- Sc-V-Mo compound ScVMo2 in No. 10, +1.5% equibiaxial strain in (010): PET-MAD-S 1.6 (machine-learned potential) elastic strain energy 4.272 meV/atom, average of the two in-plane principal stresses (tension taken as positive) 2.731 GPa
- Mg-Al compound MgAl3 in No. 65, -3% equibiaxial strain in (001): MEAM (force field) elastic strain energy 10.08 meV/atom, average of the two in-plane principal stresses (tension taken as positive) -2.944 GPa